Simulation summary

Mg$_{2}$GeSiO$_{6}$ (Cc), uniaxial [001] strain of +2.4% | PBE0@PBE | calculated band gap: 6.04 eV
chalcopyrite AGSe, applied [001]–[110] shear of +3.38% | HSE06 | calculated band gap: 1.44 eV; vs measured: unstrained AgGaSe2 (chalcopyrite, I-42d): band gap 1.8 eV (298 K, direct)
BaP$_{2}$O$_{4}$H$_{4}$ (Ccce) | evGW0@r2SCAN | calculated band gap: 7.98 eV
C$_{10}$H$_{12}$N$_{2}$ (Cc) | LDA | calculated band gap: 2.60 eV
zirconium germanate (R$\bar{3}$m), in the ZrTiO$_{4}$ lattice | r2SCANh | calculated band gap: 2.82 eV
Ti$_{2}$MgC (R$\bar{3}$m), applied [11$\bar{2}$0]–[0001] shear of +5.4% | v2-sregTM | calculated band gap: 0.00 eV
Ti3Ta2NbGe4 (Amm2), -1% biaxial strain in the (001) plane | PBEsol | calculated band gap: 0.00 eV
Al$_{3}$AgIrCo (I4/mmm) | LDA | calculated band gap: 0.00 eV
antimony trihydride (Ama2) | rev-vdW-DF2 (remark: doubtful) | calculated band gap: 2.60 eV
La2Ni2Au (Cmmm) | r2SCAN | calculated band gap: 0.00 eV
Ni$_{2}$PdPt$_{2}$Co$_{3}$ (Pmmm) | PBEsol+DMFT | calculated band gap: 0.00 eV
SrO (Pm-3m), at 15 GPa | TASK | calculated band gap: 4.22 eV; vs measured: SrO (Fm-3m) at ambient pressure: band gap 5.8 eV